First-principles data

Formula, Functional, Minimum Ti-Ti distance [Å], Nearest Ti–Zn separation [Å], Minimum Zn-Zn distance [Å]
C14 TiZn2, rev-vdW-DF2, 2.942, 2.922, 2.441